Relaxed structures from a DFT study of interstitial Ru at the Frank partial of interstitial type in Si (Fd-3m)

They can include metastable forms and reference structures, such as a clean host or a free molecule. Learned potentials proposed many of the starting structures, and made any amorphous part.

The defect in the dipole's cell (RuSi624), relaxed in r2SCAN:
625
Lattice="20.0514 -20.3168 -0.0005 20.2121 20.3168 -0.0013 0 0 15.3992" pbc="T T T"
Si 25.352 -12.409 0.018
Si 18.645 -9.763 0.021
Si 14.121 -9.156 0.012
Si 20.894 -9.019 0.038
Si 14.14 -6.764 0.047
Si 29.987 4.144 0.012
Si 25.558 6.825 0.025
Si 18.8 9.02 0.036
Si 21.047 9.774 0.016
Si 14.324 10.042 0.049
Si 14.336 12.385 0.009
Si 25.365 -10.07 0.051
Si 27.651 -9.552 0.09
Si 27.647 -7.177 0.097
Si 20.919 -6.668 0.072
Si 29.924 -6.642 0.081
Si 23.197 -5.99 0.088
Si 16.377 -5.894 0.068
Si 29.94 -4.274 0.089
Si 23.24 -3.614 0.121
Si 16.394 -3.515 0.117
Si 25.523 -2.925 0.14
Si 11.804 -2.806 0.121
Si 18.675 -2.736 0.123
Si 21.053 2.752 0.122
Si 27.904 2.812 0.135
Si 23.33 3.537 0.113
Si 16.461 3.6 0.134
Si 23.335 5.921 0.06
Si 16.501 5.976 0.094
Si 9.778 6.548 0.126
Si 18.779 6.668 0.074
Si 12.044 7.125 0.111
Si 12.042 9.504 0.089
Si 25.493 -0.498 0.227
Si 18.735 -0.364 0.188
Si 21.017 0.378 0.187
Si 14.173 2.889 0.163
Si 9.758 4.154 0.174
Si 14.184 0.471 0.277
Si 11.919 -0.295 0.427
Si 27.737 0.239 0.351
Si 8.289 -1.334 1.473
Si 31.256 1.352 1.467
Si 6.001 -1.132 1.599
Si 33.557 1.166 1.642
Si 33.645 -1.101 1.714
Si 5.942 1.128 1.656
Si 3.829 1.953 1.743
Si 37.781 1.979 1.743
Si 22.066 18.353 1.737
Si 19.719 -19.146 1.757
Si 6.381 -4.757 1.844
Si 8.502 -3.626 1.844
Si 35.772 -1.942 1.764
Si 22.12 16.012 1.838
Si 19.916 19.16 1.758
Si 24.111 -16.066 1.874
Si 17.547 -15.996 1.854
Si 19.743 -15.209 1.865
Si 26.439 -13.262 1.943
Si 13.083 -13.194 1.886
Si 19.745 -12.879 1.905
Si 15.267 -12.223 1.9
Si 21.978 -12.16 1.922
Si 15.277 -9.864 1.934
Si 10.813 -9.549 1.897
Si 10.858 -7.174 1.89
Si 33.328 -4.76 1.875
Si 35.614 -4.249 1.865
Si 6.357 4.731 1.9
Si 33.289 4.791 1.898
Si 26.715 6.102 1.946
Si 28.84 7.253 1.876
Si 22.198 9.037 1.944
Si 28.887 9.627 1.89
Si 24.424 9.901 1.925
Si 17.702 12.154 1.917
Si 24.429 12.257 1.889
Si 19.935 12.886 1.897
Si 13.248 13.234 1.931
Si 26.612 13.235 1.87
Si 19.926 15.218 1.856
Si 28.739 -10.461 2.021
Si 21.998 -9.828 1.96
Si 24.27 -9.217 1.979
Si 17.507 -9.013 1.951
Si 31 -7.53 2.017
Si 24.283 -6.863 2.009
Si 17.528 -6.65 1.989
Si 26.557 -6.278 2.028
Si 12.983 -6.019 1.974
Si 19.792 -5.878 2.004
Si 26.581 -3.894 2.05
Si 12.974 -3.586 2.036
Si 19.833 -3.513 2.043
Si 28.869 -3.394 2.023
Si 15.238 -2.732 2.048
Si 24.497 2.761 2.043
Si 19.897 3.53 2.043
Si 26.733 3.686 2.008
Si 31.156 3.666 1.976
Si 19.924 5.894 2.002
Si 13.113 6.196 2.041
Si 22.185 6.674 1.983
Si 15.392 6.82 2.016
Si 8.693 7.479 2.036
Si 15.412 9.183 1.979
Si 17.685 9.818 1.957
Si 10.957 10.414 2.018
Si 22.126 -2.784 2.057
Si 22.179 -0.405 2.119
Si 17.588 0.422 2.118
Si 17.608 2.798 2.062
Si 10.794 3.15 2.134
Si 13.075 3.791 2.078
Si 28.737 -1.04 2.165
Si 15.317 -0.339 2.174
Si 24.465 0.357 2.165
Si 10.877 0.714 2.428
Si 30.691 -0.287 3.079
Si 8.82 -0.066 3.336
Si 5.02 -1.921 3.546
Ru 29.863 1.85 3.457
Si 7.144 1.595 3.576
Si 34.609 1.961 3.554
Si 20.738 -18.344 3.685
Si 32.493 -1.654 3.675
Si 2.863 -1.157 3.651
Si 36.808 -1.14 3.67
Si 2.826 1.155 3.667
Si 36.764 1.175 3.651
Si 18.898 18.358 3.685
Si 20.822 -16.003 3.784
Si 23.04 -15.27 3.802
Si 16.464 -15.218 3.788
Si 23.072 -12.958 3.844
Si 16.432 -12.895 3.822
Si 18.645 -12.093 3.834
Si 11.97 -10.179 3.826
Si 9.709 -6.527 3.808
Si 5.175 -4.208 3.76
Si 9.727 -4.138 3.792
Si 32.248 -3.944 3.808
Si 7.443 3.877 3.822
Si 34.506 4.249 3.801
Si 30.019 6.691 3.796
Si 32.156 7.79 3.81
Si 27.743 10.267 3.824
Si 21.048 12.116 3.826
Si 27.785 12.63 3.8
Si 23.259 12.929 3.809
Si 16.61 12.959 3.839
Si 23.219 15.249 3.768
Si 16.632 15.274 3.797
Si 18.847 16.014 3.776
Si 25.353 -12.407 3.869
Si 25.368 -10.067 3.904
Si 18.654 -9.751 3.873
Si 27.654 -9.549 3.945
Si 14.132 -9.135 3.862
Si 20.904 -9.006 3.888
Si 14.145 -6.75 3.896
Si 20.937 -6.652 3.924
Si 23.22 -5.966 3.939
Si 16.381 -5.886 3.917
Si 23.339 5.919 3.912
Si 16.501 5.976 3.944
Si 18.78 6.669 3.923
Si 25.57 6.803 3.891
Si 18.801 9.02 3.885
Si 25.584 9.195 3.854
Si 12.041 9.505 3.942
Si 21.048 9.774 3.866
Si 14.323 10.047 3.902
Si 14.334 12.391 3.865
Si 27.648 -7.172 3.955
Si 29.918 -6.609 3.961
Si 29.933 -4.226 3.987
Si 23.288 -3.581 3.972
Si 16.397 -3.509 3.965
Si 25.591 -2.874 3.985
Si 11.804 -2.807 3.972
Si 18.678 -2.733 3.971
Si 18.737 -0.362 4.032
Si 21.02 0.38 4.026
Si 21.057 2.753 3.97
Si 14.173 2.89 4.013
Si 27.907 3.153 3.992
Si 23.335 3.537 3.96
Si 16.46 3.601 3.984
Si 9.757 4.155 4.025
Si 29.967 4.363 3.967
Si 9.778 6.549 3.978
Si 12.044 7.127 3.962
Si 25.742 -0.427 4.059
Si 14.183 0.471 4.126
Si 28.175 0.189 4.17
Si 11.918 -0.295 4.277
Si 8.288 -1.334 5.324
Si 31.305 1.581 5.327
Si 5.999 -1.133 5.449
Si 33.579 1.198 5.437
Si 5.94 1.127 5.506
Si 19.721 -19.145 5.603
Si 35.806 -1.932 5.598
Si 33.703 -1.064 5.555
Si 3.828 1.953 5.592
Si 37.784 1.983 5.584
Si 22.067 18.353 5.585
Si 19.917 19.161 5.604
Si 24.112 -16.066 5.724
Si 17.556 -15.992 5.703
Si 19.751 -15.203 5.715
Si 13.104 -13.135 5.742
Si 10.859 -7.174 5.746
Si 6.381 -4.756 5.694
Si 35.61 -4.238 5.716
Si 8.501 -3.627 5.694
Si 33.356 4.873 5.749
Si 24.429 12.258 5.738
Si 19.935 12.887 5.746
Si 26.612 13.236 5.72
Si 19.927 15.218 5.704
Si 22.121 16.012 5.687
Si 26.44 -13.262 5.794
Si 19.752 -12.872 5.755
Si 15.285 -12.193 5.754
Si 21.987 -12.148 5.772
Si 15.288 -9.842 5.786
Si 22.011 -9.813 5.81
Si 10.814 -9.549 5.755
Si 24.287 -9.192 5.83
Si 17.516 -9 5.802
Si 17.534 -6.641 5.838
Si 12.984 -6.019 5.826
Si 33.324 -4.753 5.751
Si 6.358 4.732 5.75
Si 26.718 6.086 5.836
Si 22.186 6.674 5.833
Si 28.846 7.248 5.754
Si 22.199 9.036 5.794
Si 15.412 9.183 5.83
Si 28.889 9.624 5.755
Si 17.686 9.817 5.807
Si 24.424 9.901 5.776
Si 17.702 12.154 5.766
Si 13.251 13.24 5.795
Si 28.741 -10.46 5.874
Si 31.003 -7.526 5.876
Si 24.313 -6.829 5.861
Si 26.592 -6.22 5.881
Si 19.797 -5.872 5.852
Si 26.642 -3.814 5.908
Si 12.974 -3.586 5.887
Si 19.839 -3.508 5.888
Si 22.133 -2.781 5.896
Si 15.239 -2.732 5.897
Si 22.205 -0.404 5.932
Si 17.609 2.798 5.91
Si 24.488 2.755 5.895
Si 19.898 3.53 5.89
Si 26.717 3.663 5.933
Si 13.075 3.791 5.928
Si 31.233 3.833 5.851
Si 19.925 5.894 5.851
Si 13.113 6.196 5.891
Si 15.392 6.82 5.866
Si 8.694 7.48 5.888
Si 10.958 10.417 5.871
Si 28.929 -3.224 5.975
Si 15.319 -0.339 6.022
Si 17.59 0.422 5.963
Si 24.505 0.355 5.952
Si 10.794 3.15 5.984
Si 28.884 -0.817 6.255
Si 10.875 0.714 6.278
Si 30.867 0.129 7.129
Si 8.818 -0.066 7.187
Si 5.019 -1.921 7.397
Si 7.14 1.595 7.427
Si 34.617 1.957 7.382
Si 20.737 -18.343 7.534
Si 32.51 -1.556 7.464
Si 2.861 -1.156 7.501
Si 36.819 -1.135 7.519
Si 2.825 1.156 7.516
Si 36.772 1.18 7.497
Si 18.906 18.359 7.534
Si 20.825 -16.002 7.634
Si 16.479 -15.218 7.642
Si 5.176 -4.209 7.61
Si 9.726 -4.137 7.643
Si 34.527 4.246 7.649
Si 23.219 15.249 7.618
Si 16.634 15.276 7.642
Si 18.849 16.016 7.624
Si 23.043 -15.267 7.652
Si 23.076 -12.954 7.694
Si 16.436 -12.895 7.674
Si 25.356 -12.4 7.719
Si 18.648 -12.093 7.685
Si 11.959 -10.204 7.684
Si 18.655 -9.752 7.723
Si 14.123 -9.147 7.714
Si 20.904 -9.008 7.738
Si 14.141 -6.758 7.748
Si 9.708 -6.524 7.661
Si 32.245 -3.859 7.659
Si 7.442 3.877 7.672
Si 29.952 4.243 7.745
Si 29.981 6.617 7.688
Si 32.127 7.754 7.67
Si 18.802 9.02 7.734
Si 25.578 9.208 7.712
Si 21.049 9.774 7.716
Si 27.739 10.274 7.681
Si 21.049 12.115 7.675
Si 14.337 12.387 7.718
Si 27.783 12.635 7.653
Si 23.26 12.928 7.66
Si 16.611 12.96 7.687
Si 25.373 -10.058 7.753
Si 27.659 -9.535 7.794
Si 27.659 -7.153 7.804
Si 20.932 -6.656 7.774
Si 29.929 -6.595 7.82
Si 23.211 -5.972 7.788
Si 16.379 -5.89 7.767
Si 23.263 -3.595 7.822
Si 16.397 -3.511 7.813
Si 25.55 -2.89 7.839
Si 11.803 -2.807 7.822
Si 18.679 -2.734 7.816
Si 21.053 2.752 7.819
Si 27.92 2.835 7.822
Si 23.327 3.534 7.811
Si 16.461 3.6 7.832
Si 23.338 5.919 7.762
Si 16.502 5.976 7.793
Si 9.778 6.548 7.828
Si 18.781 6.668 7.773
Si 25.562 6.821 7.751
Si 12.044 7.126 7.813
Si 12.042 9.505 7.793
Si 14.324 10.044 7.754
Si 29.948 -4.208 7.864
Si 25.558 -0.463 7.941
Si 18.746 -0.363 7.871
Si 21.035 0.378 7.856
Si 14.174 2.888 7.861
Si 9.757 4.154 7.875
Si 14.183 0.47 7.974
Si 11.918 -0.295 8.126
Si 27.825 0.286 8.065
Si 8.285 -1.333 9.175
Si 31.376 1.369 9.156
Si 5.996 -1.132 9.3
Si 33.662 1.169 9.301
Si 35.827 -1.94 9.448
Si 33.723 -1.094 9.385
Si 5.936 1.128 9.357
Si 3.823 1.953 9.445
Si 37.784 1.984 9.437
Si 22.066 18.355 9.436
Si 19.72 -19.144 9.455
Si 6.38 -4.755 9.547
Si 8.501 -3.626 9.545
Si 22.12 16.015 9.536
Si 19.917 19.162 9.457
Si 24.11 -16.065 9.575
Si 17.563 -15.991 9.559
Si 19.756 -15.203 9.568
Si 26.44 -13.26 9.642
Si 13.084 -13.192 9.586
Si 19.754 -12.872 9.606
Si 15.268 -12.221 9.601
Si 21.989 -12.147 9.622
Si 15.277 -9.864 9.634
Si 10.81 -9.552 9.606
Si 10.857 -7.176 9.597
Si 33.327 -4.73 9.584
Si 35.62 -4.243 9.567
Si 31.195 3.661 9.599
Si 6.357 4.733 9.6
Si 33.309 4.799 9.574
Si 28.83 7.253 9.614
Si 22.197 9.036 9.645
Si 28.883 9.626 9.61
Si 24.421 9.906 9.632
Si 17.703 12.154 9.614
Si 24.427 12.261 9.593
Si 19.935 12.887 9.595
Si 26.611 13.237 9.575
Si 13.251 13.256 9.636
Si 19.927 15.219 9.553
Si 28.742 -10.455 9.721
Si 22.013 -9.812 9.66
Si 24.288 -9.189 9.679
Si 17.506 -9.013 9.65
Si 31.007 -7.522 9.727
Si 24.312 -6.825 9.71
Si 17.526 -6.652 9.688
Si 26.593 -6.213 9.73
Si 12.982 -6.021 9.676
Si 19.788 -5.88 9.701
Si 12.974 -3.587 9.736
Si 19.825 -3.517 9.738
Si 22.114 -2.789 9.749
Si 15.238 -2.733 9.745
Si 24.481 2.749 9.742
Si 19.895 3.528 9.74
Si 26.74 3.612 9.734
Si 19.924 5.893 9.701
Si 26.723 6.06 9.67
Si 13.114 6.192 9.739
Si 22.185 6.672 9.684
Si 15.393 6.818 9.715
Si 8.694 7.483 9.736
Si 15.414 9.181 9.68
Si 17.686 9.817 9.655
Si 10.96 10.42 9.721
Si 26.63 -3.804 9.758
Si 28.907 -3.167 9.803
Si 22.146 -0.411 9.801
Si 24.413 0.35 9.838
Si 17.592 0.42 9.806
Si 17.607 2.796 9.759
Si 10.795 3.148 9.834
Si 13.076 3.788 9.777
Si 15.32 -0.34 9.867
Si 28.825 -0.72 10.081
Si 10.878 0.713 10.128
Si 8.819 -0.065 11.035
Si 30.853 0.088 11.017
Si 5.014 -1.917 11.248
Si 32.518 -1.578 11.299
Si 7.141 1.595 11.275
Si 34.63 1.95 11.26
Si 20.727 -18.344 11.391
Si 2.855 -1.156 11.355
Si 36.819 -1.139 11.377
Si 2.817 1.156 11.37
Si 36.783 1.175 11.356
Si 18.906 18.358 11.39
Si 20.822 -16.003 11.49
Si 23.041 -15.268 11.505
Si 16.463 -15.223 11.487
Si 23.075 -12.955 11.544
Si 16.43 -12.902 11.522
Si 18.643 -12.098 11.534
Si 11.957 -10.22 11.529
Si 9.708 -6.526 11.511
Si 5.172 -4.204 11.46
Si 9.727 -4.138 11.493
Si 32.245 -3.873 11.506
Si 7.442 3.877 11.521
Si 29.966 4.176 11.535
Si 34.507 4.239 11.488
Si 29.989 6.57 11.514
Si 32.123 7.732 11.511
Si 27.738 10.268 11.535
Si 21.046 12.117 11.525
Si 27.783 12.631 11.507
Si 23.255 12.936 11.509
Si 16.613 12.957 11.537
Si 16.638 15.272 11.494
Si 23.215 15.255 11.468
Si 18.851 16.014 11.475
Si 25.355 -12.402 11.568
Si 25.372 -10.06 11.602
Si 18.65 -9.757 11.571
Si 27.658 -9.537 11.641
Si 14.119 -9.157 11.561
Si 20.899 -9.013 11.587
Si 27.655 -7.156 11.65
Si 14.138 -6.765 11.596
Si 20.925 -6.662 11.623
Si 23.204 -5.978 11.637
Si 16.374 -5.896 11.616
Si 23.335 5.914 11.613
Si 16.502 5.973 11.643
Si 18.779 6.667 11.622
Si 25.568 6.794 11.593
Si 18.8 9.02 11.584
Si 25.582 9.19 11.556
Si 12.046 9.496 11.636
Si 21.046 9.775 11.565
Si 14.325 10.048 11.6
Si 14.337 12.394 11.561
Si 29.921 -6.581 11.656
Si 29.937 -4.183 11.689
Si 23.248 -3.601 11.672
Si 16.39 -3.516 11.664
Si 25.533 -2.897 11.691
Si 11.805 -2.808 11.672
Si 18.669 -2.738 11.668
Si 18.721 -0.366 11.728
Si 20.995 0.376 11.719
Si 21.048 2.749 11.67
Si 27.899 2.827 11.673
Si 14.174 2.888 11.712
Si 23.327 3.531 11.662
Si 16.461 3.598 11.683
Si 9.757 4.153 11.723
Si 9.779 6.548 11.675
Si 12.046 7.12 11.659
Si 25.522 -0.472 11.794
Si 14.188 0.469 11.824
Si 27.778 0.295 11.928
Si 11.922 -0.296 11.976
Si 8.287 -1.331 13.022
Si 31.358 1.365 13.014
Si 5.999 -1.132 13.149
Si 33.701 -1.108 13.24
Si 5.94 1.128 13.206
Si 33.644 1.155 13.161
Si 19.709 -19.145 13.315
Si 35.813 -1.944 13.302
Si 3.827 1.953 13.292
Si 37.769 1.979 13.305
Si 22.059 18.355 13.292
Si 19.907 19.16 13.317
Si 24.112 -16.066 13.425
Si 17.542 -15.996 13.41
Si 19.741 -15.207 13.418
Si 13.08 -13.199 13.433
Si 15.263 -12.226 13.449
Si 10.858 -7.184 13.444
Si 6.378 -4.75 13.394
Si 33.325 -4.739 13.434
Si 35.617 -4.248 13.415
Si 8.5 -3.623 13.393
Si 31.186 3.658 13.436
Si 6.358 4.731 13.449
Si 33.301 4.791 13.422
Si 24.425 12.264 13.434
Si 19.935 12.887 13.447
Si 26.607 13.244 13.42
Si 19.927 15.218 13.405
Si 22.119 16.015 13.389
Si 26.439 -13.263 13.491
Si 19.748 -12.876 13.455
Si 21.983 -12.152 13.471
Si 15.274 -9.869 13.483
Si 22.006 -9.818 13.509
Si 10.811 -9.563 13.452
Si 24.282 -9.197 13.528
Si 17.502 -9.017 13.499
Si 17.521 -6.655 13.537
Si 12.983 -6.025 13.525
Si 26.725 6.052 13.523
Si 22.182 6.673 13.532
Si 28.849 7.212 13.454
Si 22.195 9.037 13.493
Si 15.413 9.181 13.526
Si 28.892 9.598 13.454
Si 17.686 9.817 13.506
Si 24.417 9.908 13.469
Si 17.703 12.153 13.466
Si 13.251 13.249 13.484
Si 28.741 -10.462 13.568
Si 31.008 -7.542 13.551
Si 24.304 -6.835 13.558
Si 26.584 -6.228 13.577
Si 19.783 -5.885 13.551
Si 26.617 -3.823 13.603
Si 12.974 -3.589 13.587
Si 19.818 -3.521 13.589
Si 28.895 -3.194 13.641
Si 22.104 -2.794 13.6
Si 15.238 -2.735 13.598
Si 24.479 2.745 13.595
Si 17.607 2.796 13.612
Si 19.896 3.529 13.592
Si 26.74 3.606 13.594
Si 13.076 3.789 13.628
Si 19.922 5.893 13.551
Si 13.114 6.194 13.59
Si 15.393 6.818 13.564
Si 8.693 7.479 13.585
Si 10.961 10.406 13.558
Si 22.125 -0.416 13.651
Si 15.318 -0.341 13.724
Si 24.384 0.344 13.688
Si 17.589 0.42 13.668
Si 10.795 3.149 13.683
Si 28.804 -0.75 13.902
Si 10.878 0.714 13.976
Si 8.82 -0.066 14.885
Si 30.81 0.071 14.855
Si 5.019 -1.919 15.097
Si 7.143 1.595 15.124
Si 34.579 1.933 15.135
Si 20.736 -18.345 15.238
Si 32.487 -1.585 15.156
Si 2.862 -1.156 15.203
Si 36.79 -1.143 15.238
Si 2.825 1.156 15.218
Si 36.746 1.172 15.22
Si 18.886 18.358 15.247
Si 20.821 -16.004 15.335
Si 16.442 -15.232 15.341
Si 5.174 -4.207 15.311
Si 9.727 -4.136 15.34
Si 27.783 12.636 15.345
Si 23.218 15.249 15.318
Si 16.635 15.271 15.344
Si 18.848 16.013 15.326
Si 23.039 -15.271 15.352
Si 23.071 -12.959 15.393
Si 16.424 -12.908 15.37
Si 18.637 -12.104 15.383
Si 11.959 -10.22 15.378
Si 9.708 -6.523 15.355
Si 32.239 -3.887 15.355
Si 7.443 3.877 15.371
Si 34.478 4.227 15.35
Si 30.002 6.552 15.37
Si 32.127 7.731 15.361
Si 25.576 9.21 15.394
Si 27.738 10.275 15.366
Si 21.048 12.116 15.375
Si 23.259 12.928 15.359
Si 16.61 12.956 15.388
